## Al₂O₃ (amorphous, bare surface), reaction Hf(NEtMe)4 → Hf(NEtMe)3* + NEtMe* (Hf(NEtMe)4 = tetrakis(ethylmethylamido)hafnium), 1.11 nm² cell
ωB97M-V//r2SCAN+rVV10 results
remark: r2SCAN+rVV10 missed its lab check on barriers; an unconfirmed saddle; crowded by its periodic images; one patch of a glass that a learned potential made
ETS relative to the separated reactants: -3.53 eV

## ZrO₂ (polar orthorhombic, No. 29) doped with In and Ta on 6.25% and 6.25% of the cation sites respectively, stress-free, one quasi-random Zr28In2Ta2O64 cell, single domain, axis 1 the long one and 3 along the polarization as counted from fluorite
r2SCAN meta-GGA results
remark: not checked against measurements
elastic constant C11: 327 GPa
elastic constant C22: 380 GPa
elastic constant C33: 373 GPa
elastic constant C23: 125 GPa
elastic constant C13: 93 GPa
elastic constant C12: 127 GPa

## amorphous In-Zn oxide (In:Zn = 2:1), In atom (neighbours O at 2.08, 2.08, 2.10 and 2.24 Å; nearest metal Zn at 3.18 Å; 1.9 Å from the defect) with the most spin in its sphere at an O vacancy (charge +1; the missing O was bonded to 3 In; nearest metals In at 1.9 Å, In at 2.1 Å, In at 2.2 Å, Zn at 3.5 Å and Zn at 3.6 Å)
r2SCAN meta-GGA results
remark: a learned potential made the glass; the structure isn't a minimum in HSE06; it may ionize in a larger cell; this form is never the stable one in HSE06
s-orbital spin population in the atom's PAW sphere: 0.064 electrons
np↑ − np↓ within the atomic PAW sphere: 0.049 electrons
d-orbital spin population in the atom's PAW sphere: 0.007 electrons

## single Ge-for-Ta substitution 0.8 Å under the terminating Si plane of TaSi₂(101̄2), Ge relaxes off the site
rev-vdW-DF2 results
remark: this method missed its lab check on pure metals; a host atom moved far off its site
formation energy of substitutional Ge on the Ta site (referenced to the elemental solids): 2.01 eV
energy change on moving the impurity to this site from an equivalent site 4.2 Å below the surface: -2.27 eV

## cubic Si in Fd3̄m, no. 227, lattice Si atom given an initial recoil energy, bonded to 4 Si, 144-atom cell at 0 K, kicked along [-0.04 -0.73 1], 35° from pointing at a bonded neighbour, on a line that passes 0.6 Å from the Si atom 3.8 Å ahead, one trajectory after a recoil of 27.1 eV
r2SCAN molecular dynamics results
distance between the recoiling atom and its original site 37.71 fs into the recoil: 3.23 angstrom
distance between the recoiling atom and its original site 54.8 fs into the recoil: 3.67 angstrom
distance between the recoiling atom and its original site 84.35 fs into the recoil: 4.44 angstrom

## rock-salt-structured MgO with Mg-site Be substitution (3 in 16 f.u.), lowest arrangement found, stress-free, space group Cm, pseudocubic axes a ≤ b ≤ c
DFT (PBEsol) results
remark: not checked against measurements
unit-cell dimension a: 4.188 angstrom
unit-cell edge length b: 4.192 angstrom
unit-cell dimension c: 4.192 angstrom
V per formula unit: 18.40 Å3
maximum deviation from 90° of the angles between lattice vectors: 0.6 degrees

## the reaction Ta(NH3)Br3* → Ta(HBr)(NH2)Br2* on N-terminated ε-TaN(10-11)
r2SCAN+rVV10//rev-vdW-DF2 results
remark: this method puts whole depositions too far uphill
energy of reaction with all species adsorbed separately: 1.61 eV

## gas-phase ion-pair formation e⁻ + Ge(CH2SiMe3)Cl3 → Ge(CH2SiMe3)Cl2⁺ + Cl⁻ + e⁻
r2SCAN-D4//ωB97X-D3(BJ) results
remark: not checked against measurements
Eth (thermochemical, 0 K): 7.54 eV

## the aqueous cleavage of the Si-C bond of Si(OH)3-CH2SiH3 (a cluster model of SiC or SiCO) by HF, 1 further explicit water, etchant at 1 mol/L, an alternative to the lowest path found, direct path with no adduct
r2SCAN-D4/SMD//B3LYP-D4 results
remark: this method missed its lab check
Gibbs free energy of activation ΔG‡ at 25 °C for the greatest climb from the reactants or any previously reached minimum: 165.1 kJ/mol

## the gas-phase dissociative electron attachment e⁻ + GeH2MeCl → GeH2Me⁻ + Cl
r2SCAN-D4//ωB97X-D3(BJ) results
remark: not checked against measurements
Eth (thermochemical, 0 K): 2.85 eV

## a-InGaZnO₄ (low density, 5.24 g/cc), Zn atom (neighbours O at 1.93, 2.03 and 2.05 Å; H at 1.69 Å; nearest metal Zn at 3.06 Å; 1.69 Å from the defect) at interstitial H (charge -1; as H on metal; nearest metals Zn at 1.7 Å, Zn at 1.8 Å, In at 3.1 Å, In at 3.4 Å and Zn at 3.7 Å)
HSE06 on r2SCAN geometries results
remark: such values missed their lab check; a learned potential made the glass; the structure isn't a minimum in HSE06; usually not the lowest form at this charge; includes a lasting rearrangement of the glass
⁶⁷Zn quadrupole coupling constant (C_Q): -20.0 MHz
quadrupolar asymmetry parameter ηQ: 0.57

## the reaction HCO* → CH* + O* on Ni-terminated δ-Ni2Si(100) (axes b < a < c)
rev-vdW-DF2 results
remark: this method missed its lab check
reaction barrier measured from the adsorbed reactant: 1.04 eV

## OH/NH-covered β-Si₃N₄(0001), with 6.0 OH nm⁻² and 6.0 NH nm⁻², bis(ethylcyclopentadienyl)ruthenium adsorbed on a full inhibitor layer of bis(dimethylamino)dimethylsilane (bound by SiMe2(NMe2)2 + H* → SiC4H12N* + C2H7N; 2.0 per nm²), less one molecule per cell,, 1.50 nm² cell
transition-state theory on r2SCAN+rVV10 results
remark: not checked against measurements; the slab has a lower form; with estimated vibrations
Arrhenius activation energy for molecular desorption (250 °C): 1.03 eV
log10 of the prefactor of molecular desorption in s⁻¹ at 250 °C: 18.2
log10 k_des (k_des in s⁻¹) for desorption of the intact molecule at 150 °C: 5.9
log10 k_des (k_des in s⁻¹) for desorption of the intact molecule at 250 °C: 8.3
log10 k_des (k_des in s⁻¹) for desorption of the intact molecule at 350 °C: 9.9

## γ2′-AuCd
RPBE + Boltzmann transport results
remark: the same calculation in r2SCAN missed its lab check
electron-phonon resistivity at 295 K along [100]: 9.31 uOhm cm
phonon-limited electrical resistivity along b at 295 K: 11.3 uOhm cm
c-axis phonon-limited resistivity at 295 K: 11.0 uOhm cm
orientationally averaged phonon-limited resistivity at 295 K: 10.5 uOhm cm

## a-InGaZnO (In:Ga:Zn = 2:1:2), Zn atom (bonded to 3 O and 1 H; to 4 O without the defect; 1.75 Å from the defect) at an O vacancy holding one H (charge -1; as H on metal; the missing O was bonded to 2 Ga and 1 Zn; nearest metals Zn at 1.7 Å, Ga at 1.8 Å, Ga at 2.6 Å, Zn at 2.9 Å and In at 3.2 Å)
r2SCAN meta-GGA results
remark: such values missed their lab check; a learned potential made the glass; it may ionize in a larger cell; metals trap two of the electrons, and in HSE06 such forms are almost never as stable as charge +1; includes a lasting rearrangement of the glass
⁶⁷Zn quadrupole coupling constant (C_Q): 13.6 MHz
quadrupolar asymmetry parameter ηQ: 0.34

## Si₂N₂O with an amorphous structure, reaction Si-N + HF → Si-F + H-N of one molecule with one Si-N bond, at one 1.73 Å bond picked for a low transition state, with the attacked Si bonded to 3 O and 1 N, and the leaving N to 3 Si at angles of 116° and 123° to the bond
PBE0-D3(BJ) on r2SCAN+rVV10 geometries results
remark: a learned potential made the glass; the attacked bond doesn't fully break
computed product-state energy gap of the cell at the Gamma point: 5.33 eV

## orthorhombic Si2 Ti1 in Fddd, no. 70, freestanding (001) thin film (t = 0.64 nm), with a the shortest axis and c the longest, 3 atomic layers, with 5.1 F atoms/nm² adsorbed in an ordered layer on the top face, 300 K, current along [100]
RPBE on rescaled r2SCAN geometries results
remark: not checked against measurements; functionals differ widely on its moments
conductance per unit width in the ballistic limit: 3.67 G₀/nm
specific ballistic conductance Gb/A: 0.440 ×10¹⁵ S/m²
ballistic conductance per unit area relative to bulk: 0.666
relative conductivity σ/σ_bulk (constant-τ approximation, same τ for both): 0.335
ballistic conductance relative to the clean film along the same crystal direction: 0.709

## cubic B1 Hf1 Rh3 in Pm3̄m, no. 221, r2SCAN structure
DFT (PBEsol) results
remark: its Fermi surface is small, so slight doping could change this greatly; it has a gap, or nearly one, in some functional, so may be no metal
ballistic-limit conductance per cross-sectional area, current crossing the (001) plane: 0.0141 ×10¹⁵ S/m²
ballistic-limit conductance per cross-sectional area, current crossing the (110) plane: 0.0139 ×10¹⁵ S/m²
ballistic-limit conductance per cross-sectional area, current crossing the (111) plane: 0.0138 ×10¹⁵ S/m²

## free-standing (011)-oriented film of polar orthorhombic HfO₂ (Pmn21, 3 cation layers thick), indexed on a 3.4 × 5.1 × 3.8 Å cell, bare, faces named by its polarization as cut
r2SCAN+rVV10 results
remark: not checked against measurements; the film left that phase as it relaxed, and what it became depends on the search
excess stress per surface in the direction of the 6.81 Å cell edge (positive values tensile): 5.65 N/m
excess in-plane normal force per unit width per face perpendicular to the 6.81 Å cell edge (positive in tension): 0.67 N/m
per-face excess shear stress magnitude along the 6.81 Å cell vector: 1.30 N/m

## a-InGaZnO (In:Ga:Zn = 1:1:2), O atom (of a hydroxyl; neighbours In at 2.17 Å (which has 5 O), Zn at 2.26 Å (6 O), In at 2.27 Å (5 O); H at 0.971 Å; 0.97 Å from the defect) at interstitial H (charge +1; as a hydroxyl; nearest metals In at 2.5 Å, In at 2.6 Å, Zn at 2.7 Å, In at 2.8 Å and Zn at 2.8 Å)
HSE06 ΔSCF on r2SCAN geometries results
remark: a learned potential made the glass; without the cell's charged background, about 0.2 eV higher per unit of positive charge
core-electron binding energy shift ΔCEBE of O 1s from the O mean in the defect-free film: 1.36 eV

## gas-phase dissociation GaMe(Me-amd) → GaMe + Me-amd, Me-amd: N,N'-dimethylacetamidinato
ωB97M-V//ωB97X-D3(BJ) results
remark: not checked against measurements
dissociation energy at 0 K: 2.18 eV

## freestanding HfO₂ membrane with (1̄11) faces and 6 cation layers, derived from the monoclinic P21/c polymorph, bare, doped with 1 La for Hf and 1 interstitial H per 44 Å² cell, dopants in the outermost cation layer
one-shot HSE06 on r2SCAN+rVV10 orbitals and geometries results
remark: not checked against measurements; the k-mesh can miss a band edge
IE (dopant-side face): 6.21 eV
IE (face away from the dopants): 7.60 eV
E_vac − E_CBM at the surface near the dopants: 0.88 eV
EEA at the face opposite the dopant side: 2.26 eV
computed band-gap energy (counting any surface states): 5.33 eV

## SiHCl₂(ads) → SiHCl(ads) + Cl(ads) on Si-terminated NbSi₂(101̄2)
rev-vdW-DF2 results
remark: this method missed its lab check
reaction barrier measured from the adsorbed reactant: 0.09 eV

## gaseous SnH2(PH3)⁺, doublet, cation of: dihydrido(phosphine)tin
ωB97X-D3(BJ) results
stockholder (Hirshfeld) charge on Sn: 0.52 e
Hirshfeld charge on each terminal H atom bonded to the central Sn: -0.02 e
Hirshfeld partial charge on the phosphine ligand: 0.52 e
Hirshfeld atomic spin population of tin: 0.76
Hirshfeld spin population per terminal H on the central Sn: 0.08
Hirshfeld spin population on the PH₃ ligand: 0.09

## gaseous InCl3(CO), name: carbonyltrichloroindium
binary-encounter-Bethe (BEB) theory on Hartree-Fock orbitals with an ωB97M-V threshold results
remark: not checked against measurements
kiz (Maxwellian, Te = 2 eV): 2.3e-16 m³/s
kiz (Maxwellian, Te = 3 eV): 2.4e-15 m³/s
kiz (Maxwellian, Te = 5 eV): 1.8e-14 m³/s
kiz (Maxwellian, Te = 10 eV): 9.9e-14 m³/s

## amorphous SiO₂ with 1.4 free OH per nm², ligand transfer O* + SO2Cl2 → O-SO2Cl* + Cl*, which hands Cl to a top Si atom (originally bonded to 4 O), 1.45 nm² cell
RPBE//r2SCAN+rVV10 results
remark: not checked against measurements; one patch of a glass that a learned potential made; the site is in a strained three-membered ring; the surface is metastable, as it has a lower form
activation barrier relative to the adsorbed state: 2.30 eV
transition state energy with respect to the separated reactants: 2.59 eV
activation energy of the reverse reaction: 2.83 eV
Ea,overall (largest rise from any state to a later one): 2.59 eV

## an O vacancy near the interface of Hf0.5Zr0.5O2/SiO2 on Si(001), 0.9 Å into the amorphous Hf0.5Zr0.5O2 from interface 3, the second interface of SiO2 with Hf0.5Zr0.5O2, at a site bonded to 1 Si + 2 Zr
HSE06 hybrid DFT results
remark: one site in one model; includes a wider rearrangement of the stack; not converged with the cell's size; a lower structure may be missing; this method missed its lab check
effective correlation energy U for defect charge q = +1: -2.02 eV

## reaction 3 AlH3(N(CH3)3)(g) + MoF6(g) → Mo(s) + 3 AlHF2(g) + 3 N(CH3)3(g) + 3 H2(g)
RPBE//rev-vdW-DF2 results
remark: this method missed its lab check, putting depositions too far uphill
electronic reaction energy ΔEr: -5.73 eV
ΔrG at 200 °C, pi = 1 bar for every gas: -9.40 eV
ΔrG at 300 °C, pi = 1 bar for every gas: -10.10 eV
ΔrG at 400 °C, pi = 1 bar for every gas: -10.80 eV

## Y-doped wurtzite AlN with Y on 8.33% of cation sites, (0001) film at +3% biaxial strain, one quasi-random Al44Y4N48 cell
r2SCAN+rVV10 results
mean net Bader charge of Al: 2.49 e
mean net Bader charge of Y: 2.00 e
mean net Bader charge of N: -2.45 e

## HfO₂ (polar orthorhombic Pca2₁) doped with Mn on 6.25% of the cation sublattice and charge-balanced by vacancies on 3.12% of O sites, stress-free, one quasi-random Hf30Mn2O62 cell, uniform polarization reversal through the tetragonal structure
DFT (PBEsol) results
remark: the same calculation in r2SCAN+rVV10 missed its lab check; real films switch at far lower fields
ideal coercive field from the steepest point of the switching energy profile, forward: 13.6 MV/cm
Ec (intrinsic, max. path slope, backward): 9.9 MV/cm

## Cu2O(100) with 5.6 bridging OH per nm² (a model of copper's native oxide), reaction H2 → H* + H*, 1.43 nm² cell
r2SCAN+rVV10 results
d_H-O (new bond, product state): 0.96 angstrom
d_H-Cu (new bond, product state): 1.69 angstrom

## periclase (MgO), Pᵢ, charge +3, no free-carrier scattering, 1e20 defects/cm³
r2SCAN + T-matrix and Boltzmann transport results
remark: this method missed its lab check on dopants that give free carriers; the defect's scattering is probably a little low
mean defect scattering rate of 2 THz phonons: 17 ns⁻¹
mean defect scattering rate of 3 THz phonons: 94 ns⁻¹
mean defect scattering rate of 4 THz phonons: 240 ns⁻¹
mean defect scattering rate of 6 THz phonons: 450 ns⁻¹
mean defect scattering rate of 8 THz phonons: 330 ns⁻¹
mean defect scattering rate of 12 THz phonons: 340 ns⁻¹